Calculated properties

| crystal | symmetry | theory | density of states within about 0.4 eV of the Fermi energy [states/eV per atom] |
|---|---|---|---|
| MoWGe2Si2 | Amm2 | HSEsol | 0.089 |